First-principles data

r2SCAN gives a (131)-oriented surface of HoSnGe (Cmcm, orthorhombic) a surface energy of 0.98 J/m².
PBEsol predicts that a (211)-oriented surface of Sr3NTe (Pm-3m, cubic) has a work function of 2.51 eV.
r2SCAN gives LiVMo2S6 (P6_3/mcm, hexagonal) a density of 4.15 g/cm³, an energy above competing phases of 10 meV/atom and a cohesive energy of 4.65 eV/atom.
r2SCAN gives NiBeZn (I4mm, tetragonal) a density of 7.08 g/cm³, an energy above competing phases of 110 meV/atom, a cohesive energy of 3.53 eV/atom and a states at Fermi level of 0.39 per eV per atom.
r2SCAN gives a (010)-oriented surface of LuCuI4 (Pc, monoclinic) an ionization potential of 6.04 eV.
r2SCAN gives NaAl2O2N (P6_3/mmc, hexagonal) a net magnetic moment of 0.00 μB per atom.
r2SCANh gives Li7Ag2Ta15O44 (R3, rhombohedral) a computed band gap of 1.59 eV.
HSE06 predicts that TlCu3Al4O12 (Im-3, cubic) has a computed band gap of 2.84 eV.
r2SCAN predicts that TiS (P-6m2, hexagonal) has a mean surface energy of the equilibrium shape of 1.64 J/m², a flatness of the equilibrium shape of 1.01, an elongation of the equilibrium shape of 1, a sphericity of the equilibrium shape of 0.95 and a formation energy of a 5 nm particle of -1.459 eV per atom.
r2SCAN+rVV10 predicts that BiInO3 (R-3, rhombohedral) has a formation energy of -1.55 eV per atom.
HSE06 predicts that Li4ZnTeO6 (C2, monoclinic) has a formation energy of -1.75 eV per atom.
r2SCAN predicts that a (11-20)-oriented surface of CaPbMgTe3 (P3m1, trigonal) has a surface energy of 0.48 J/m².